Simulation summary

Calculations on OsOBrCl [Imm2, orthorhombic] with r2SCAN+rVV10 yield a mdh* of 5.1 m_e, an effective density of states at the valence band edge at room temperature of 2.9e+20 per cm³ and an energy offset ΔE to the next same-spin valence band of 0.00 eV.
Calculations on Sr2Pd4AgGa3 [P-4m2, tetragonal] with r²SCAN yield an absorption cross section per unit volume of a small sphere in water from 400 to 700 nm of 31 μm²/μm³ and an absorption cross section per unit volume of a small sphere in water from 700 to 1350 nm of 4.5 μm²/μm³.
With r²SCAN, we obtain for Ti2ON2 [P1, triclinic] an electron effective mass for density of states calculations of 0.91 m_e, a Nc at room temperature of 2.2e+19 per cm³, an energy offset of the second conduction band from the first of 0.62 eV, an effective mass of holes of 2.3 m_e, a mdh* of 2.3 m_e and an effective density of states at the valence band edge at room temperature of 8.7e+19 per cm³.
Calculations on Ag3Hg2Cl8 [C2/m, monoclinic] with HSE yield a max. abs. magnetic moment per Ag atom (within atomic spheres) of 0.36 Bohr magnetons and a max. abs. magnetic moment per Cl atom (within atomic spheres) of 0.11 Bohr magnetons.
Calculations on C6O2F4 [P2_1/c, monoclinic] with r2SCAN+rVV10 yield an average Bader volume per C atom of 7.3 Å^3, an average Bader volume per O atom of 16.4 Å^3 and an average Bader volume per F atom of 15.0 Å^3.
With r²SCAN, we obtain for CaSc2MgZn4 [R-3m, rhombohedral] a formation energy of -0.25 eV atom⁻¹.
With r²SCAN, we obtain for CaCo12B6 [R-3m, rhombohedral] a Co 3d PDOS per atom integrated over occupied states of 7.8, a centroid of the occupied Co 3d PDOS (EF = 0) of -2.29 eV, a B 2p PDOS per atom integrated over occupied states of 2.7 and a centroid of the occupied B 2p PDOS (EF = 0) of -4.32 eV.
Calculations on La2Mg4IrPt [Amm2] with r²SCAN yield a DOS at EF with SOC of 0.58 per eV per atom and a cohesive energy with SOC of 3.87 eV atom⁻¹.
Calculations on Ca4Zn3Si [Pmm2, orthorhombic] with r²SCAN yield an absorption cross section per unit volume of a small sphere in water from 400 to 700 nm of 34 μm²/μm³ and an absorption cross section per unit volume of a small sphere in water from 700 to 1350 nm of 6.9 μm²/μm³.
With r2SCAN shifted to the HSE06 gap, we obtain for K6U5V2O23 [P2_1/c, monoclinic] a photon energy at which the direct absorption coefficient reaches 1 μm⁻¹ of 3.83 eV, a calculated absorption onset relative to the band gap of 0.05 eV, a photon energy at which the direct absorption coefficient reaches 10 μm⁻¹ of 4.52 eV, a direct contribution to the absorption coefficient at 589 nm of 0.00 per μm and a theoretical maximum power conversion efficiency of a 0.5 μm thick solar cell from direct absorption of 0.2 %.
Calculations on C16H30N2NiO10 [P-1] with r2SCAN+rVV10 shifted to the HSE06 gap yield a photon energy at which the direct absorption coefficient reaches 1 μm⁻¹ of 4.94 eV, a calculated absorption onset relative to the band gap of 0.27 eV, a photon energy at which the direct absorption coefficient reaches 10 μm⁻¹ of 5.53 eV, a direct contribution to the absorption coefficient at 589 nm of 0.00 per μm and a theoretical maximum power conversion efficiency of a 0.5 μm thick solar cell from direct absorption of 0.0 %.
Calculations on LiLaO2 [P2_1/c, monoclinic] with r²SCAN yield a B0 of 108 GPa.
Calculations on Sr2Rh7P6 [P-42_1m, tetragonal] with r²SCAN yield a mean net atomic charge of Sr from Bader analysis of 1.45 e, a mean net atomic charge of Rh from Bader analysis of -0.24 e and a mean net atomic charge of P from Bader analysis of -0.21 e.
Calculations on NaLi2CeBr6 [R3, rhombohedral] with r2SCAN+U yield a formation energy of -1.93 eV atom⁻¹.
With r2SCAN+rVV10 shifted to the HSE06 gap, we obtain for PrAcS3 [Pnma, orthorhombic] an a-axis refractive index at 589 nm of 2.67, a b-axis refractive index at 589 nm of 2.69 and a refractive index at 589 nm for light polarized along c of 2.71.
Calculations on Hg2PCl [Pmma, orthorhombic] with r2SCAN+rVV10 yield a mean net atomic charge of Hg from Bader analysis of 0.40 e, a mean net atomic charge of P from Bader analysis of -0.17 e and a mean net atomic charge of Cl from Bader analysis of -0.64 e.
Calculations on NiAsS [P2_1/c, monoclinic] with r²SCAN yield a Ni 3d PDOS at EF (states/eV/Ni atom) of 0.56, an As 4s PDOS at EF (states/eV/As atom) of 0.073, an As 4p PDOS at EF (states/eV/As atom) of 0.19 and a S 3p PDOS at EF (states/eV/S atom) of 0.23.
With r2SCAN shifted to the HSE06 gap, we obtain for BaSnF4 [Cmcm, orthorhombic] a photon energy at which the direct absorption coefficient reaches 1 μm⁻¹ of 4.50 eV, a calculated absorption onset relative to the band gap of 0.22 eV, a photon energy at which the direct absorption coefficient reaches 10 μm⁻¹ of 4.51 eV, a direct contribution to the absorption coefficient at 589 nm of 0.00 per μm and a theoretical maximum power conversion efficiency of a 0.5 μm thick solar cell from direct absorption of 0.0 %.
Calculations on BaSeS [Cccm, orthorhombic] with r2SCAN+rVV10 yield a first-neighbor distance r(Se–S) of 2.49 Å and a first-neighbor distance r(Ba–S) of 3.16 Å.
Calculations on La6Al3S14 [P3, trigonal] with r²SCAN yield a formation energy of -2.06 eV atom⁻¹.
With r2SCAN shifted to the HSE06 gap, we obtain for Na2TbMoO4(PO4) [Ibca, orthorhombic] an a-axis refractive index at 589 nm of 1.74, a b-axis refractive index at 589 nm of 1.79 and a refractive index at 589 nm for light polarized along c of 1.75.
With r²SCAN, we obtain for Ti4V2Zn3C3 [C2/c] a ρλ along the worst axis of 28.7 ×10⁻¹⁶ Ω m².
Calculations on WRh2Pt [Amm2, orthorhombic] with r²SCAN yield an ε′(633 nm) of 14 and an imaginary permittivity ε″ at 633 nm of 42.
With r2SCAN+rVV10, we obtain for Rb2TiCl5F [I4mm, tetragonal] a me* in the ab plane of 2.2 m_e and a me*[001] of 40 m_e.